According to DFT-HSE06, Au3PO4 (#15) has a computed minimum vertical gap between the valence and conduction bands of 2.56 eV.
At the PBEsol level, Si: the Si(001) surface with 2 Ge, 1 Si and 2 H added, structure c4ee3c shows an E − E_start of -0.44 eV.